According to r2SCAN on r2SCAN+rVV10 geometries, a Cl atom (in BClHO; bonded to B; accepting an H bond from O) of the adsorbed product of the step O-BCl2* + H2O → O-BCl(OH)* + HCl (earlier: BCl3 binds at O-H and loses Cl as HCl) on OH-terminated amorphous InGaZnO₄ (6.9 OH nm⁻²) (coverage 0.86 per nm²) (remark: one small patch, and a learned potential made the glass; the surface is metastable, as it has a lower form; the product may have lower forms) has a net Bader charge of the chlorine atom in the ground state of -0.74 e, a Bader charge of Cl with the core hole (hole charge included) of 0.04 e and a ΔN_Bader of the adsorbate (core-hole state minus ground state, overestimates charge transfer) of 0.17.
At the r2SCAN on r2SCAN+rVV10 geometries level, a Cl atom (bonded to Si; Cl-Si 2.09 Å; one of 2 alike) of intact adsorbed Si2Cl6 on beta-Si₃N₄ (0001) (clean surface) (coverage 0.67 per nm²) (remark: the surface is metastable, as it has a lower form; partly dissociated, with a bond stretched by over 18%; at best metastable, as a reacted form is lower) shows a net Bader charge of the chlorine atom in the ground state of -0.73 e, a Bader charge of Cl with the core hole (hole charge included) of 0.01 e, a ΔN_Bader of the adsorbate (core-hole state minus ground state, overestimates charge transfer) of 0.19 and a range of initial-state Cl 2p3/2 core-level shifts among like atoms (max − min) of 0.22 eV.
According to r2SCAN on r2SCAN+rVV10 geometries, a Cl atom (bonded to Sn; one of 2 alike) of intact adsorbed SnCl4 on CoSi₂(111) (bare, Si-Co-Si termination) (coverage 0.91 per nm²) (remark: partly dissociated, with a bond stretched by over 18%; at best metastable, as a reacted form is lower) has a net Bader charge of the chlorine atom in the ground state of -0.55 e, a Bader charge of Cl with the core hole (hole charge included) of 0.04 e, a ΔN_Bader of the adsorbate (core-hole state minus ground state, overestimates charge transfer) of 0.62 and a range of initial-state Cl 2p3/2 core-level shifts among like atoms (max − min) of 0.08 eV.
According to r2SCAN on r2SCAN+rVV10 geometries, a Cl atom (in ClSi; bonded to Si) of reacted SiHCl3 (split into ClSi (on Ta), H (on Ta) and 2 × Cl (on Ta)) on pristine Ta(110) (coverage 0.81 per nm²) (remark: other products may be lower) has a net Bader charge of the chlorine atom in the ground state of -0.76 e, a Bader charge of Cl with the core hole (hole charge included) of -0.08 e and a ΔN_Bader of the adsorbate (core-hole state minus ground state, overestimates charge transfer) of 0.83.
At the r2SCAN on r2SCAN+rVV10 geometries level, a Cl atom (bonded to Ge of the surface) of reacted Cl2 (split into Cl (on Ge) and Cl (on Si)) on Si₀.₅Ge₀.₅(100) surface with OH bound to the Si atom and H to the Ge atom of each dimer, on alternating sides of the row (coverage 0.82 per nm²) (remark: one random arrangement of the alloy; other products may be lower) shows a net Bader charge of the chlorine atom in the ground state of -0.58 e, a Bader charge of Cl with the core hole (hole charge included) of 0.07 e and a ΔN_Bader of the adsorbate (core-hole state minus ground state, overestimates charge transfer) of 0.33.
According to r2SCAN on r2SCAN+rVV10 geometries, a Cl atom (bonded to Ga of the surface) of the adsorbed product of the step TiCl4 → TiCl3* + Cl* on clean GaAs(110) (coverage 0.74 per nm²) (remark: the product may have lower forms) has a net Bader charge of the chlorine atom in the ground state of -0.61 e, a Bader charge of Cl with the core hole (hole charge included) of 0.06 e and a ΔN_Bader of the adsorbate (core-hole state minus ground state, overestimates charge transfer) of 0.25.
At the r2SCAN on r2SCAN+rVV10 geometries level, a Cl atom (bonded to N of the surface) of reacted Cl2 (split into Cl (on Hf) and Cl (on N)) on aminated monoclinic HfO₂(001) with 3.8 × 10¹⁴ cm⁻² bridging NH₂ and 3.8 × 10¹⁴ cm⁻² bridging OH (coverage 0.95 per nm²) (remark: the surface is metastable, as it has a lower form; other products may be lower) shows a net Bader charge of the chlorine atom in the ground state of -0.03 e.
At the r2SCAN on r2SCAN+rVV10 geometries level, a Cl atom (bonded to Mo, and to Si of the surface; one of 4 alike) of intact adsorbed MoCl5 on bare Si(100), with buckled dimers (p(2×2)) (coverage 0.85 per nm²) (remark: may be in another magnetic state; at best metastable, as a reacted form is lower) shows a net Bader charge of the chlorine atom in the ground state of -0.68 e and a range of initial-state Cl 2p3/2 core-level shifts among like atoms (max − min) of 0.10 eV.